Computed values

Hf5Al11 (P4mm), neutral H interstitial, 32-atom cell, Hf-rich | r2SCAN | formation energy 0.20 eV
orthorhombic BaCo2S3 (Cmcm, #63), I_{S} center (4-fold site), 1 in 12 | HSE06 (remark: doubtful: it includes the strain energy of another functional's geometry) | substitution energy 1.76 eV